DFT results

Calculations on Hf5Si3 (P63/mcm, #193) with AM05 yield a density of states within about 0.4 eV of the Fermi energy of 0.484 states/eV per atom.
Calculations on VTi5C6 (C2/m, #12) (+1.5% biaxial strain in the (100) plane) with SCAN yield a density of states within about 0.4 eV of the Fermi energy of 0.248 states/eV per atom.
Calculations on La3Rh4Ge4 (Immm, #71) with BEEF-vdW yield a density of states within about 0.4 eV of the Fermi energy of 0.597 states/eV per atom.
Calculations on CoRh3Bi4P4 (P1) (-3% biaxial strain in the (100) plane, other dimensions held) with DFT-PBEsol (remark: doubtful: the average over energy may be far from the value at the Fermi level itself, and can even change the other way) yield a density of states within about 0.4 eV of the Fermi energy of 0.205 states/eV per atom.
With DFT-r2SCAN, we obtain for BaCdCu4O6 (Pmm2, #25) a density of states within about 0.4 eV of the Fermi energy of 0.296 states/eV per atom.
With DFT-r2SCAN, we obtain for WSn2 (Fddd, #70) a density of states within about 0.4 eV of the Fermi energy of 0.406 states/eV per atom.
Calculations on Ti2MnPt2CoAl2 (C222, #21) (P-4m2 order) with DFT-PBEsol yield a density of states within about 0.4 eV of the Fermi energy of 0.653 states/eV per atom, a spin polarization near EF of -10.60 % and a maximum local spin moment of 1.017 μB.
Calculations on TaNb3As4Se4 (C2, #5) (at 2.5 GPa) with DFT-HSE06 yield a density of states within about 0.4 eV of the Fermi energy of 0.391 states/eV per atom.
With DFT-HSE06, we obtain for Ca4Al4P4CN3 (I4mm, #107) a density of states within about 0.4 eV of the Fermi energy of 0.215 states/eV per atom.
With DFT-r2SCAN, we obtain for Mo2As2P (Amm2) a density of states within about 0.4 eV of the Fermi energy of 0.256 states/eV per atom and an E − E(Imm2 order, 30% unlike pairs) of -67.80 meV atom⁻¹.
Calculations on Ti4Mn3Fe (I4/mmm) (-1.6% uniaxial strain along [001]) with DFT-r2SCAN yield a density of states within about 0.4 eV of the Fermi energy of 1.061 states/eV per atom, a total energy per atom referenced to zero strain of 3.531 meV atom⁻¹ and a uniaxial stress (+ tensile, − compressive) of -5.201 GPa.
Calculations on ZrCrNi4Te6 (Pm) with r2SCAN+rVV10 (remark: doubtful) yield a density of states within about 0.4 eV of the Fermi energy of 0.685 states/eV per atom, a spin polarization near EF of 21.99 % and a maximum local spin moment of 3.175 μB.
Calculations on LiNbCoAl (P-43m, #215) with DFT (LDA) yield a density of states within about 0.4 eV of the Fermi energy of 0.547 states/eV per atom.
With DFT-PBEsol, we obtain for Cd5CrNi2O8 (P4/mmm, #123) (on the lattice of Mg5CrNi2O8) a density of states within about 0.4 eV of the Fermi energy of 0.296 states/eV per atom, a spin polarization near EF of -13.41 % and a maximum local spin moment of 2.649 μB.
Calculations on MgSc5Cu3Ni3 (Imm2, #44) with DFT-r2SCAN yield a density of states within about 0.4 eV of the Fermi energy of 0.626 states/eV per atom.
With DFT (LDA), we obtain for Sn6Ge5Si (P3m1, #156) (-2.4% biaxial strain in the (0001) plane) a density of states within about 0.4 eV of the Fermi energy of 0.204 states/eV per atom.
With DFT-HSE06, we obtain for La6GdSe8 (Fm-3m, #225) (-3.6% biaxial strain in the (001) plane, other dimensions held) a density of states within about 0.4 eV of the Fermi energy of 0.374 states/eV per atom, a spin polarization near EF of 8.24 %, a maximum local spin moment of 7.131 μB, a total energy per atom referenced to zero strain of 45.95 meV atom⁻¹ and a ⟨σ∥⟩ (tension positive) of -7.740 GPa.
With BLYP, we obtain for Pt4NiGa (Cmmm, #65) (spins ferromagnetic) a density of states within about 0.4 eV of the Fermi energy of 0.818 states/eV per atom, a spin polarization near EF of -14.53 % and a maximum local spin moment of 0.472 μB.
With DFT-r2SCAN, we obtain for IrAlO4 (I41md, #109) (+1% uniaxial strain along [110]) a density of states within about 0.4 eV of the Fermi energy of 0.307 states/eV per atom, a total energy per atom referenced to zero strain of 0.496 meV atom⁻¹ and a uniaxial stress (+ tensile, − compressive) of 1.719 GPa.
Calculations on Ni2GaS4 (Fd-3m, #227) with HSEsol yield a density of states within about 0.4 eV of the Fermi energy of 0.561 states/eV per atom.
Calculations on copper germanate (P21/c, #14) (+3% biaxial strain in the (001) plane) with DFT-r2SCAN yield a density of states within about 0.4 eV of the Fermi energy of 0.474 states/eV per atom, a total energy per atom referenced to zero strain of 12.37 meV atom⁻¹ and a ⟨σ∥⟩ (tension positive) of 6.108 GPa.
Calculations on Ta4CoCu3Al4 (Amm2, #38) (at 10 GPa) with DFT-PBEsol yield a density of states within about 0.4 eV of the Fermi energy of 0.709 states/eV per atom.
With DFT-PBEsol, we obtain for MnPt2Pd8 (C2/m, #12) (spins alternating (010) planes) a density of states within about 0.4 eV of the Fermi energy of 1.351 states/eV per atom, a maximum local spin moment of 3.874 μB and an energy relative to the FM-initialized state of -11.32 meV per Mn atom.
With DFT-r2SCAN, we obtain for Cs2LiRuC6N6 (Fm-3m, #225) a density of states within about 0.4 eV of the Fermi energy of 0.252 states/eV per atom, a spin polarization near EF of -90.50 % and a maximum local spin moment of 0.518 μB.
With rVV10, we obtain for Zr2NbReS8 (Imm2, #44) (+0.75% uniaxial strain along [001]) a density of states within about 0.4 eV of the Fermi energy of 0.322 states/eV per atom, a total energy per atom referenced to zero strain of 0.414 meV atom⁻¹ and a uniaxial stress (+ tensile, − compressive) of 0.893 GPa.
Calculations on TaNbVWTe8 (Cm, #8) with DFT-r2SCAN yield a density of states within about 0.4 eV of the Fermi energy of 0.393 states/eV per atom, a spin polarization near EF of -5.18 % and a maximum local spin moment of 1.612 μB.
Calculations on Ag3Mn3VSe8 (R-3m, #166) with PBEsol+SOC yield a density of states within about 0.4 eV of the Fermi energy of 0.498 states/eV per atom, a maximum local spin moment of 3.605 μB and a maximum absolute site-resolved orbital moment m_orb of 0.051 μB.
Calculations on V3IrRh (Cmcm, #63) with DFT-r2SCAN yield a density of states within about 0.4 eV of the Fermi energy of 0.969 states/eV per atom and an energy relative to the ordered Cmmm structure of -0.142 meV atom⁻¹.
Calculations on HfZrMoS6 (P-31c, #163) with vdW-DF-cx (remark: doubtful: the cells may be in different spin or electronic states, so their differences needn't come from the stated change) yield a density of states within about 0.4 eV of the Fermi energy of 0.456 states/eV per atom.
Calculations on Ti4RuFe3 (P4/mmm) with MS-PBEl yield a density of states within about 0.4 eV of the Fermi energy of 0.281 states/eV per atom.
Calculations on IrGe (Pnma, #62) with DFT-HSE06 yield a density of states within about 0.4 eV of the Fermi energy of 0.389 states/eV per atom, a G_VRH of 59.50 GPa, a modulus of elasticity (Hill average) of 161.1 GPa, a Voigt-Reuss-Hill Poisson ratio ν_VRH of 0.354, a polycrystalline P-wave velocity of 4.292 km s⁻¹ and a shear sound speed (polycrystalline) of 2.041 km s⁻¹.
With DFT-r2SCAN, we obtain for RhFeNi2O6 (R3) (R3 order with 75% unlike pairs) (remark: doubtful: two programs disagree under PBEsol) a density of states within about 0.4 eV of the Fermi energy of 0.369 states/eV per atom, a maximum local spin moment of 3.774 μB and an E − E(R3 order, 100% unlike pairs) of 5.166 meV atom⁻¹.